[r2SCAN] V2Re (I4/mmm): mass density = 11.77 g cm⁻³, formation energy with respect to competing phases = -10 meV atom⁻¹, cohesive energy per atom = 6.02 eV per atom, DOS(EF) = 0.44 per eV per atom
[r²SCAN+U] PbCuO2 (Imma): mass density = 8.82 g cm⁻³, formation energy with respect to competing phases = 38 meV atom⁻¹
[r2SCAN] K5Na24 (I-43m): mass density = 0.98 g cm⁻³, formation energy with respect to competing phases = 15 meV atom⁻¹, cohesive energy per atom = 1.02 eV per atom, DOS(EF) = 0.50 per eV per atom
[r2SCAN] MgB2C2 (Pbcn): mass density = 2.46 g cm⁻³, formation energy with respect to competing phases = 23 meV atom⁻¹, cohesive energy per atom = 6.06 eV per atom
[r²SCAN+U+rVV10] NaCuO2 (Pmmn): mass density = 4.58 g cm⁻³, formation energy with respect to competing phases = 38 meV atom⁻¹
[PBEsol] Cu3Au-type Pt3Sn: mass density = 18.18 g cm⁻³, DOS(EF) = 0.32 per eV per atom
[r2SCAN] Cs2Ca2HfTa2O10 (P21/c): mass density = 6.81 g cm⁻³, formation energy with respect to competing phases = 11 meV atom⁻¹, cohesive energy per atom = 6.45 eV per atom
[r2SCAN] CuTe (P-3m1): mass density = 6.58 g cm⁻³, formation energy with respect to competing phases = 30 meV atom⁻¹, cohesive energy per atom = 3.14 eV per atom, DOS(EF) = 0.52 per eV per atom; vs experiment: CuTe (Pmmn): cohesive energy = 578 kJ/mol, or 3 eV per atom (heats of formation); CuTe (orthorhombic, Pmmn): density = 7.09 g/cm³ (298 K)
[r²SCAN+rVV10] RbNaIn2F6 (Pc): mass density = 4.70 g cm⁻³, formation energy with respect to competing phases = 31 meV atom⁻¹, cohesive energy per atom = 4.02 eV per atom
[r2SCAN] Nb10ZnAl4 (P2/m): mass density = 7.19 g cm⁻³, formation energy with respect to competing phases = 21 meV atom⁻¹, cohesive energy per atom = 5.64 eV per atom, DOS(EF) = 0.68 per eV per atom
[HSEsol] HgZn15Ge15Sb32Po (P-4): mass density = 5.81 g cm⁻³
[r2SCAN] SrCu2GeSe4 (P3121): mass density = 5.20 g cm⁻³, formation energy with respect to competing phases = 20 meV atom⁻¹, cohesive energy per atom = 3.75 eV per atom; vs experiment: SrCu2GeSe4 (orthorhombic, Ama2): density = 5.279 g/cm³ (single crystal, from X-ray cell)
[r²SCAN+rVV10] Pd3PtAs8 (P21/c): mass density = 8.56 g cm⁻³, formation energy with respect to competing phases = 0 meV atom⁻¹, cohesive energy per atom = 4.08 eV per atom, DOS(EF) = 0.06 per eV per atom
[r2SCAN] Ag8MnGa7O8S8 (P1): mass density = 5.01 g cm⁻³, formation energy with respect to competing phases = 115 meV atom⁻¹, cohesive energy per atom = 3.88 eV per atom
[r2SCAN] Zr5TaSb3 (Immm): mass density = 8.35 g cm⁻³, formation energy with respect to competing phases = 29 meV atom⁻¹, cohesive energy per atom = 5.57 eV per atom, DOS(EF) = 0.57 per eV per atom
[r2SCAN] ScHf3C4 (P21/m): mass density = 10.14 g cm⁻³, formation energy with respect to competing phases = 15 meV atom⁻¹, cohesive energy per atom = 7.65 eV per atom, DOS(EF) = 0.19 per eV per atom
[r²SCAN+rVV10] NiAs-type MgTe (P63/mmc): mass density = 4.85 g cm⁻³, formation energy with respect to competing phases = 29 meV atom⁻¹, cohesive energy per atom = 3.15 eV per atom; vs experiment: MgTe (phase not stated): density = 3.86 g/cm³ (hexagonal), cohesive energy = 571 kJ/mol (heats of formation)
[r2SCAN] Hf2GeSi3 (C2): mass density = 8.68 g cm⁻³, formation energy with respect to competing phases = 114 meV atom⁻¹, cohesive energy per atom = 5.56 eV per atom, DOS(EF) = 0.29 per eV per atom
[r2SCAN] Ba2BiGaO6 (Fm-3m): mass density = 7.75 g cm⁻³, formation energy with respect to competing phases = 5 meV atom⁻¹, cohesive energy per atom = 4.79 eV per atom
[r²SCAN+rVV10] Ac2AgS (Cmcm): mass density = 8.18 g cm⁻³, formation energy with respect to competing phases = 37 meV atom⁻¹, cohesive energy per atom = 4.74 eV per atom, DOS(EF) = 0.57 per eV per atom
[r2SCAN] Pa3HfCu2Au6 (P6/mmm): mass density = 15.47 g cm⁻³, formation energy with respect to competing phases = 81 meV atom⁻¹, cohesive energy per atom = 4.90 eV per atom, DOS(EF) = 0.50 per eV per atom
[r²SCAN+rVV10] RbY4TaO9 (P21/m): mass density = 5.94 g cm⁻³, formation energy with respect to competing phases = 38 meV atom⁻¹, cohesive energy per atom = 7.03 eV per atom
[r2SCAN] Cs3Cu3Sb2O8 (R-3m): mass density = 4.69 g cm⁻³, formation energy with respect to competing phases = 114 meV atom⁻¹, cohesive energy per atom = 3.86 eV per atom
[r2SCAN] BaCaZn2Ga2O7 (Pc): mass density = 5.22 g cm⁻³, formation energy with respect to competing phases = 21 meV atom⁻¹, cohesive energy per atom = 4.80 eV per atom
[r2SCAN] CaZr2C2O (P4/nmm): mass density = 5.45 g cm⁻³, formation energy with respect to competing phases = 81 meV atom⁻¹, cohesive energy per atom = 6.92 eV per atom, DOS(EF) = 0.10 per eV per atom
[r2SCAN] K2MoO3S (C2/m): mass density = 2.95 g cm⁻³, formation energy with respect to competing phases = -1 meV atom⁻¹, cohesive energy per atom = 4.68 eV per atom
[r²SCAN+D4] Bi(OH)2F (Pmmn): mass density = 6.76 g cm⁻³
[r2SCAN] CrAlB4 (P6/mmm): mass density = 4.10 g cm⁻³, formation energy with respect to competing phases = 64 meV atom⁻¹, cohesive energy per atom = 5.47 eV per atom, DOS(EF) = 0.29 per eV per atom
[r2SCAN] WO3 (P-3c1): mass density = 6.74 g cm⁻³, formation energy with respect to competing phases = 6 meV atom⁻¹, cohesive energy per atom = 6.43 eV per atom; vs experiment: WO3 (P21/c): density = 7.16 g/cm³ (specific gravity), cohesive energy = 2439.8 kJ/mol, or 6.3217 eV per atom (enthalpy of atomisation at 298.15 K)
[r²SCAN+rVV10] Ti14SnV8CH3Se42 (R3): mass density = 4.77 g cm⁻³, formation energy with respect to competing phases = 57 meV atom⁻¹, cohesive energy per atom = 4.54 eV per atom, DOS(EF) = 0.37 per eV per atom
[r2SCAN] PtGeO4 (Cmmm): mass density = 9.07 g cm⁻³, formation energy with respect to competing phases = 41 meV atom⁻¹, cohesive energy per atom = 4.67 eV per atom
[r2SCAN] Pb2Zr4N3 (P-3m1): mass density = 8.63 g cm⁻³, formation energy with respect to competing phases = 56 meV atom⁻¹, cohesive energy per atom = 6.07 eV per atom, DOS(EF) = 0.28 per eV per atom